Simulation summary

With DFT-r2SCAN, we obtain for SrMg3Pd2 [P6/mmm] a unscreened plasma energy of free electrons of 4.88 eV, a least unscreened plasma energy over polarisations of 4.14 eV, a lowest plasmon of 7.01 eV, a plasmonic quality −ε1/ε2 at 633 nm of 2.3, a sunlight absorbed by an opaque piece of 23 % and a daylight through a 10 nm film of 55 %.
With DFT-r2SCAN, we obtain for PtAu₂Al₆ [Immm, #71] a unscreened plasma energy of free electrons of 7.61 eV, a least unscreened plasma energy over polarisations of 7.40 eV, a lowest plasmon of 2.58 eV, a width of clear window above plasmon of 0.00 eV, a plasmonic quality −ε1/ε2 at 633 nm of 4.1 and a sunlight absorbed by an opaque piece of 23 %.
With DFT-r2SCAN, we obtain for Y₂ScRhAl₃Ge₂ [Amm2, #38] a unscreened plasma energy of free electrons of 2.73 eV, a least unscreened plasma energy over polarisations of 2.57 eV, a lowest plasmon of 15.60 eV, a sunlight absorbed by an opaque piece of 51 %, a daylight through a 10 nm film of 22 % and a width of hyperbolic range of 0.00 eV.
Calculations on YCuSb₂ [P4/nmm, #129] with DFT-r2SCAN yield a unscreened plasma energy of free electrons of 4.96 eV, a least unscreened plasma energy over polarisations of 2.12 eV, a lowest plasmon of 15.32 eV, a sunlight absorbed by an opaque piece of 45 %, a daylight through a 10 nm film of 26 % and a width of hyperbolic range of 0.25 eV.